Calculated properties

scandium bismuth indium oxide ScBi2InO6 in No. 146, Sn dopant on a Bi site (site 2 of 2), on 1 of 8 sublattice sites | r2SCAN | energy of substitution 0.49 eV
Cr-Pd-Ag-Au compound CrPdAgAu in No. 47 | HSE06 | bulk modulus K 118 GPa
Ba-Bi compound Ba2Bi in No. 139 | r2SCAN | density of electronic states g(E) within roughly 0.4 eV on either side of the Fermi level 0.519 states/eV per atom
V-Mn-Ru compound V2Mn3Ru3 in No. 160, neutral Mn vacancy (next to 3 Mn, 5 Ru and 6 V), 32-atom cell, μi = μi(pure element) | r2SCAN+rVV10 (remark: doubtful) | E_f 1.66 eV
rubidium lanthanum chloride Rb3LaCl6 in No. 12 | PET-OMAD-S (machine-learned potential) | GH 6.73 GPa | modulus of elasticity (Hill average) 17.64 GPa | Poisson's ratio from the Hill-averaged bulk and shear moduli 0.310 | longitudinal sound speed in the polycrystalline material 2.958 km/s | polycrystalline shear wave velocity 1.553 km/s | Debye temperature ΘD from the average sound velocity 156.4 K
MgPb2SnTe4 in P2/m, Al substituting for Pb (site 1 of 2), 1 in 8 | HSE06 (remark: doubtful: a missing or small moment may come from starting with too little spin, or none) | calculated max. energy gap near EF 0.205 eV | calculated gap between the highest occupied and lowest unoccupied levels 0.000 eV | total spin magnetic moment of the cell 0.000 Bohr magnetons | max. atomic spin moment ms 0.000 Bohr magnetons
SnCu4SiS6 in No. 8 | PET-OMat-S (machine-learned potential) | GH 30.94 GPa | modulus of elasticity (Hill average) 81.04 GPa | frequency of the highest optical mode at Γ in the computed cell 489.4 cm-1 | Cu2SiS3–Cu2SnS3 mixing energy (Imm2 endmembers as reference) 1.172 meV atom⁻¹ | Poisson's ratio from the Hill-averaged bulk and shear moduli 0.310 | longitudinal sound speed in the polycrystalline material 5.116 km/s
Mg-Au-Ag compound Mg2AuAg in No. 225, (110) surface, film thickness 11.5 Å | TM | workfunction 4.11 eV